{"compound": "C18H46Cl2N2O2Si2", "space_group": "P-1, No. 2", "method": "r2SCAN+rVV10", "first-neighbor distance r(N–H) [Å]": 1.04, "first-neighbor distance r(H–C) [Å]": 1.09, "first-neighbor distance r(C–O) [Å]": 1.41, "shortest C–C distance [Å]": 1.51, "first-neighbor distance r(Si–O) [Å]": 1.66, "first-neighbor distance r(H–Cl) [Å]": 2.00}